Computed values

DFT (PBEsol) run on LaF3 (lanthanum(III) fluoride) (P6_3/mmc, #194), -1% uniaxial strain along [0001] finished: median optical excitation energy = 11.35 eV, E_strained − E_unstrained = 1.182 meV per atom, σ (uniaxial, tension positive) = -2.386 GPa
r2SCAN meta-GGA run on anatase (titanium(IV) oxide) finished: median optical excitation energy = 5.888 eV
r2SCAN+rVV10 run on 4H-stannic sulfide, at 4 GPa finished: median optical excitation energy = 5.704 eV
TASK run on AgF4Y (P4/mmm, #123) finished: median optical excitation energy = 13.92 eV
TASK run on SrTaNO2 (Pmc21), -1% uniaxial strain along [010] finished: median optical excitation energy = 7.571 eV
DFT (PBEsol) run on O5Sr2Y2 (P4/mmm, #123), on the lattice of Sr2Sc2O5 finished: median optical excitation energy = 8.304 eV
WC run on Ac2HfN2S2 (I4/mmm, #139) finished: median optical excitation energy = 5.345 eV
r2SCAN meta-GGA run on AgGaOS (P1, #1), P1 order with 55% unlike pairs (remark: doubtful: a label or description may not fit the structure that was computed) finished: median optical excitation energy = 6.395 eV, ΔE relative to the I212121 configuration = 5.944 meV per atom